{"formula": "chalcopyrite copper aluminum telluride", "xc": "r²SCAN+rVV10 and r²SCAN", "remark": "signs depend on the cell's orientation", "e14 [C/m²]": -0.03, "e36 [C/m²]": -0.02}
{"formula": "ScRuSbO6", "sg": "P42nm", "case": "at 300 K", "xc": "DFT-r2SCAN", "wavenumber below which modes carry 50% of the heat in a polycrystal with 100 nm grains [cm⁻¹]": 115, "wavenumber below which modes carry 90% of the heat in a polycrystal with 100 nm grains [cm⁻¹]": 274}
{"formula": "NaCl-type gadolinium monophosphide", "xc": "DFT-r2SCAN", "remark": "may be too low, without LO-TO splitting", "phonon cut-off frequency ν_max [cm⁻¹]": 307}
{"formula": "CsC3ON3", "sg": "No. 14", "xc": "DFT-r2SCAN", "highest longitudinal-optic (LO) polar mode frequency [cm⁻¹]": 2272}
{"formula": "SrWON2", "sg": "No. 1", "xc": "DFT-r2SCAN", "remark": "signs depend on the cell's orientation", "piezoelectric strain coefficient d31 [pC/N]": -1.7, "piezoelectric strain coefficient d32 [pC/N]": -3.4, "piezoelectric strain coefficient d33 [pC/N]": -13.2, "piezoelectric strain coefficient d34 [pC/N]": 9.5, "piezoelectric strain coefficient d35 [pC/N]": -2.5, "piezoelectric strain coefficient d36 [pC/N]": -0.8}
{"formula": "nickel(II) selenite (NiSeO3)", "sg": "No. 62", "xc": "r²SCAN+U", "RMS atomic displacement (Ni, a axis, 298 K) [Å]": 0.073, "rms displacement of Ni along the b axis at 298 K [Å]": 0.071, "298 K rms displacement ⟨u_c²⟩^(1/2) of nickel atoms [Å]": 0.071, "RMS atomic displacement (Se, a axis, 298 K) [Å]": 0.063, "rms displacement of Se along the b axis at 298 K [Å]": 0.069, "298 K rms displacement ⟨u_c²⟩^(1/2) of selenium atoms [Å]": 0.062}
{"formula": "BaAl4O7", "sg": "No. 15", "case": "at 300 K", "xc": "DFT-r2SCAN", "κL [W/m·K]": 7.1, "isotope-pure lattice thermal conductivity (LTC) [W/m·K]": 7.1, "phonon thermal conductivity for a grain size of 100 nm [W/m·K]": 4.6, "lattice thermal diffusivity [mm²/s]": 3.5, "heat capacity at constant volume (Cv) [MJ/(m³ K)]": 2.03, "heat-capacity-weighted relative anharmonic linewidth (% of phonon frequency)": 1.2}
{"formula": "Mg5NiO6", "sg": "No. 12", "xc": "r²SCAN+U", "average self-force constant of Mg [N/m]": 192, "average self-force constant of Ni [N/m]": 206, "average self-force constant of O [N/m]": 199}
{"formula": "wurtzite cadmium(II) sulfide", "case": "at 300 K", "xc": "r²SCAN+rVV10", "cutoff frequency for 50% of the phonon heat transport [cm⁻¹]": 40, "cutoff frequency for 90% of the phonon heat transport [cm⁻¹]": 78}
{"formula": "CmTeCl", "sg": "No. 129", "case": "at 300 K", "xc": "r²SCAN+rVV10", "phonon thermal conductivity in the a direction inside one 100 nm grain [W/m·K]": 3.2, "intragranular κ_lat along the b axis (grain size 100 nm) [W/m·K]": 3.2, "intragrain lattice thermal conductivity along c for a grain size of 100 nm [W/m·K]": 1.7}
{"formula": "Ag3CrO4Cl", "sg": "No. 129", "xc": "DFT-r2SCAN", "remark": "has imaginary modes", "ε∞": 5.55, "refractive index (RI)": 2.36, "Δn": 0.057, "reflectance R (hν < Eg)": 0.163, "αe [Å³ per formula unit]": 20.5, "highest longitudinal-optic (LO) polar mode frequency [cm⁻¹]": 917}
{"formula": "Bi2FeSnO6", "sg": "No. 14", "case": "at 300 K", "xc": "r²SCAN+U", "lattice thermal conductivity κL in the a direction [W/m·K]": 1.8, "κ_lat (b axis) [W/m·K]": 1.6, "lattice thermal conductivity along the c axis [W/m·K]": 1.9}